{"formula": "BN", "sg": "F-43m", "case": "C on N's site next to C on N's site, charge -1, spin 1/2, about C2v symmetry, nucleus: B with 4 N at 1.55 to 1.57 Å, 3.05 Å from the atom with the most spin, mean of 4 alike", "xc": "r²SCAN on HSE06 geometries", "remark": "in a test radical the isotropic part was over 25% off the all-electron value", "isotropic ¹¹B hyperfine coupling a [MHz]": 1.06, "axial ¹¹B hyperfine coupling b (A∥ = a + 2b) [MHz]": 0.73}
{"formula": "bare C54-TiSi2(001)", "case": "surface Ti atom (bonded to 6 Si, and to C of the adsorbate; 0.1 Å above the adsorbate-free surface's top heavy atom) beside reacted Mo(CO)6 (split into C6MoO5 (on Si and Ti) and O (on Si and Ti)), coverage 0.64 per nm²", "xc": "PBEsol ΔSCF on r²SCAN+rVV10 geometries", "remark": "its lab check passed, but had no case like this; the thin slab distorts; the surface is metastable, as it has a lower form; its calibration, in a metal, may not carry over; other products may be lower", "core-level Ti 2p3/2 binding energy (from the Fermi level, calibrated to one measured line) [eV]": 454.02}
{"formula": "gallium zinc oxide (amorphous, 1 Ga per 5 Zn)", "case": "Zn atom (bonded to 4 O; 2.77 Å from the defect) at an O vacancy (charge +2; the missing O was bonded to 1 Ga and 2 Zn; nearest metals Ga at 2.4 Å, Zn at 2.7 Å, Zn at 2.7 Å, Zn at 2.7 Å and Zn at 2.8 Å)", "xc": "HSE06 on r²SCAN geometries", "remark": "such values missed their lab check; a learned potential made the glass; the sign means little, as η is near 1", "quadrupole coupling C_Q of ⁶⁷Zn [MHz]": -30.3}
{"formula": "amorphous In-Ga-Zn oxide (In:Ga:Zn = 4:1:1)", "case": "O atom (of a hydroxyl; neighbours Ga at 2.21 Å (which has 5 O), In at 2.22 Å (5 O), In at 2.32 Å (5 O); H at 0.979 Å; 0.98 Å from the defect) at an O vacancy holding two H (charge +2; as one H on metal and a hydroxyl; the missing O was bonded to 3 In; nearest metals In at 2.1 Å, In at 2.1 Å, In at 2.2 Å, In at 3.0 Å and In at 3.5 Å)", "xc": "DFT-r2SCAN", "remark": "such values missed their lab check; a learned potential made the glass; the structure isn't a minimum in HSE06", "quadrupole coupling C_Q of ¹⁷O [MHz]": -5.33, "field-gradient asymmetry η": 0.60}
{"formula": "MgO", "sg": "Fm-3m", "case": "S migration by the vacancy mechanism, path: the lowest for long-range travel, on O's site, paired with a vacancy of O, charge 0", "xc": "DFT-HSE06", "remark": "a rival form or path lies close; not checked against measurements", "lowest principal value of the saddle's elastic dipole less the ground state's orientation average (positive if it expands the crystal) [eV]": 0.1, "middle principal value of the saddle's elastic dipole less the ground state's orientation average (positive if it expands the crystal) [eV]": 4.2, "highest principal value of the saddle's elastic dipole less the ground state's orientation average (positive if it expands the crystal) [eV]": 21.9}
{"formula": "adsorbed CH3CH2O on Ir(111) bearing 1.9 preadsorbed 1,1,1,5,5,5-hexafluoroacetylacetonate (hfac) groups per nm²", "case": "1.61 nm² cell, hfac: hexafluoroacetylacetonate", "xc": "r²SCAN+rVV10//rev-vdW-DF2", "remark": "the same calculation in rev-vdW-DF2 missed its lab check on clean surfaces; the clean surface's cell may differ in width", "change in adsorption energy from the clean surface (positive if weaker) [eV]": 0.06}
{"formula": "beta-silicon carbide", "case": "magnesium incorporated on the silicon sublattice, 3C polytype, charge 0, spin 1, about C3v symmetry, nucleus: Si with 4 C at 1.84 to 1.89 Å, 1.84 Å from the atom with the most spin, mean of 3 alike", "xc": "PBEsol on HSE06 geometries", "net spin on the atom (in its Voronoi cell) [electrons]": 0.004}
{"formula": "N_O in low-density a-InGaZnO4 (4.75 g/cm³)", "case": "original O-site coordination: 1 Ga + 2 In at 1.84, 2.04 and 2.11 Å, respectively", "xc": "DFT-r2SCAN", "remark": "a learned potential made the glass; not checked against measurements, and a related check on crystals missed; the RPA puts such levels lower in energy; one site in one model", "transition level below conduction band (+1/-1) [eV]": 0.45}
{"formula": "clean monoclinic HfO2(-111) surface", "case": "one impact of a neutral 25 eV Kr atom, 0° off-normal, 0 K slab, initial line of flight 0.80 Å from O (z = 1.2 Å) and 1.59 Å from Hf (z = 1.2 Å), depth z positive into the slab from the outermost host atom", "xc": "r²SCAN molecular dynamics", "remark": "one trajectory, not a mean", "distance from the projectile to its nearest atom (at 1.3 fs) [Å]": 3.82, "distance from the projectile to its nearest atom (at 9.8 fs) [Å]": 3.33, "distance from the projectile to its nearest atom (at 18.4 fs) [Å]": 2.89, "distance from the projectile to its nearest atom (at 27 fs) [Å]": 2.44, "distance from the projectile to its nearest atom (at 35.7 fs) [Å]": 2.01, "distance from the projectile to its nearest atom (at 47.2 fs) [Å]": 1.96}
{"formula": "gallium zinc oxide (amorphous, 5 Ga per 1 Zn)", "case": "O atom (bonded to 2 Ga and 1 Zn; 3.29 Å from the defect) at interstitial H (charge -1; as a hydroxyl; nearest metals Ga at 2.5 Å, Ga at 2.8 Å, Ga at 2.8 Å, Ga at 2.8 Å and Zn at 3.2 Å)", "xc": "DFT-r2SCAN", "remark": "such values missed their lab check; a learned potential made the glass; metals trap two of the electrons", "quadrupole coupling C_Q of ¹⁷O [MHz]": 5.78, "field-gradient asymmetry η": 0.52}
{"formula": "w-Al0.67Sc0.33N(0001) capacitor (Mo(110) electrodes, shorted, V = 0)", "case": "8 cation planes thick, ordered alloy with zigzag chains of the rarer cation, bcc Mo strained to fit the film, abrupt single-domain model, with Al in place of the metal of the electrode's first plane at its top interface", "xc": "PBEsol on r²SCAN+rVV10 geometries", "remark": "not checked against measurements; an electrode reconstructed", "difference between the polarities in the two interfaces' mean electron barrier (polarized up minus down) [eV]": 0.09, "energy difference between the polarities (polarized up minus down) [J/m²]": -0.04}
{"formula": "fluorinated bixbyite Y2O3(111), F areal density 3.1 × 10¹⁴ cm⁻²", "case": "reaction Y(py)* + 3 F* → Y vacancy + YF3(py)(g) (py = pyridine) at a top Y atom (originally bonded to 3 O and 3 F), surface area of 1.94 nm² per cell", "xc": "ωB97M-V//r²SCAN+rVV10", "remark": "not checked against measurements; a state may be metastable", "desorption energy of the etch product [eV]": 8.29}